First-principles data

Formula & Symmetry & Functional & Bulk modulus B [GPa] \\
\hline
K₃H₂F & Immm & DFT-HSE06 & 19 \\
Ta2PdAl3 & P63/mmc & DFT-PBEsol & 179 \\
Sc4NiCu2Ga & R-3m & PET-OMat-S (machine-learned potential) & 89 \\
ordered Mg₀.₅Cd₀.₅Se₀.₂₅Te₀.₇₅ & Amm2 & DFT-PBEsol & 41 \\
H₂HgNBr & Pmma & r2SCAN+D3(BJ) & 32 \\
Y3Sc2AlN6 & Cm & SevenNet-0 (machine-learned potential) & 161 \\
HfTiZr8In2 & C2/m & PET-OMat-S (machine-learned potential) & 87 \\
Sn5BiSb4 & I4/mmm & PET-OMat-S (machine-learned potential) & 50 \\
Pt₅PdB₄ & C2 & DFT-PBEsol & 254 \\
ordered BaInAs₀.₂₅P₀.₇₅ & Pm & SevenNet-0 (machine-learned potential) & 33 \\
W₃V₈Hf & P3m1 & PET-OMat-S (machine-learned potential) & 199 \\
ordered InTe₀.₂₅Se₀.₅S₀.₂₅ & P2/m & PET-MAD-S 1.6+D3(BJ) (machine-learned potential) & 28 \\
Pt2Zn4AlSi & P-6m2 & DFT-PBEsol & 144 \\
NbTi₂Te₆ & C2/m & r2SCAN+D3(BJ) & 31 \\
ordered ZnS₀.₂₅Se₀.₅Te₀.₂₅ & R3m & MACE-MPA-0 (machine-learned potential) & 52 \\
Ni₅Co₄ & I4/mmm & EAM (force field) & 179 \\
ordered Nb₂Se₀.₂₅S₀.₇₅ & I4mm & rVV10 & 84 \\
Mo₅Ta₇W₄ & P-43m & PET-OMat-S (machine-learned potential) & 234 \\
ordered Sr₂Sn₀.₅Si₀.₅O₄ & F222 & DFT-r2SCAN & 84 \\
Y4AuAl3 & P4/mmm & DFT-PBEsol & 73 \\
Al₄GaNAs₄ & Cm & GFN1-xTB (tight binding) & 68 \\
Hf4GeC2Bi & P-6m2 & DFT-PBEsol & 146 \\
NiPtFe & C2 & SevenNet-0 (machine-learned potential) & 163 \\
InAl2GaP3As & Pm & DFT-PBEsol & 77 \\